First-principles data

1. Li13Pd10H13 (No. 47): r²SCAN magnetic moment 0.00 μB/atom
2. W5Ge3 (I4/mcm), (101) surface: r²SCAN vacuum work function 4.57 eV
3. LiMg7Hg7MoSe8S8 (Pm): r²SCAN+rVV10 formation energy -0.83 eV/atom
4. SrNb2O6 (No. 60): HSEsol magnetic moment 0.00 μB/atom
5. ThCoNiGa2 (No. 129): DFT-LDA elastic shear modulus 39 GPa, Young modulus 109 GPa
6. Ba4MnO6 (No. 139): r²SCAN bulk modulus 93 GPa
7. Cu3Ge2Nb2O12 (No. 12): r²SCAN+U volume 10.5 Å³ per atom
8. Mg3Ge2Nb2O12 (No. 2): r²SCAN+U formation energy -2.63 eV/atom
9. CdZnS2 (No. 65): r²SCAN+rVV10 magnetic moment 0.00 μB/atom
10. KLiCuPO4 (C2): HSE formation energy -1.99 eV/atom
11. PbZr3N2 (No. 187): r²SCAN ρ 8.82 g/cm^3, E_coh per atom 6.17 eV/atom, DOS at E_F 0.228 per eV per atom
12. Sc3Hf6Co8 (I4/mmm): r²SCAN volume 16.2 Å³ per atom
13. YZr2 (No. 191), (11-21) surface plane: r²SCAN vacuum work function 3.23 eV
14. W35C37 (Cm): DFT-LDA formation energy -0.15 eV/atom
15. LiMgMnIn12Al2As16 (Fmm2): r²SCAN+rVV10 elastic shear modulus 27 GPa, Young modulus 70 GPa
16. YF3 (No. 165): r²SCAN elastic shear modulus 59 GPa, Young modulus 154 GPa
17. Bi4Ti3O12 (No. 2): GGA-PBEsol elastic shear modulus 53 GPa, Young modulus 138 GPa
18. TaNb2O6 (No. 113), (110) surface plane: r²SCAN E_surf 1.22 J m-2
19. Zn2PI (No. 33): r²SCAN+rVV10 magnetic moment 0.00 μB/atom
20. RbKSn2O3 (No. 198): the study of doping limits (r²SCAN+rVV10, against HSE06's band edges) p-type pinning energy relative to the VBM -1.02 eV, n-type doping limit below the CBM 0.15 eV
21. MgAl2Te4 (I-42m): HSE theoretical electronic band gap 2.27 eV
22. ZrIrAu (Cmcm), (001) surface: r²SCAN vacuum work function 4.41 eV
23. NbC (No. 194): r²SCAN elastic shear modulus 204 GPa, Young modulus 502 GPa [experiment: NbC (Fm-3m): Young's modulus = 580 GPa; NbC (cubic, Fm-3m): shear modulus = 200 GPa (293 K)]
24. BaLa3SbTe3 (No. 186): r²SCAN+rVV10 bulk modulus 50 GPa
25. RhCuZn2Sb2 (No. 122), (102) surface plane: r²SCAN+rVV10 E_surf 1.09 J m-2
26. Cu4Te5Se (No. 59), (100) surface plane: r²SCAN E_surf 0.23 J m-2
27. Al4SiAs2Te (I-4): r²SCAN formation energy -0.40 eV/atom
28. Li2SrS2 (No. 164), (0001) surface plane: band alignment in G0W0 (on r²SCAN's bands) IP (G0W0, most stable surface) 5.98 eV, G0W0 electron affinity of the most stable surface 0.74 eV
29. Li4CuGaSe4 (No. 11), (100) surface plane: r²SCAN valence band maximum below the vacuum level 4.27 eV
30. Ir2Zn2B (No. 71), neutral vacancy on the Zn sublattice: r²SCAN net moment change per monovacancy (ΔM_vac) 0.00 μ_B
31. SrZnO2 (No. 62): HSEsol magnetic moment 0.00 μB/atom
32. NdSmAl2O6 (No. 155), (11-20) surface plane: r²SCAN E_surf 1.64 J m-2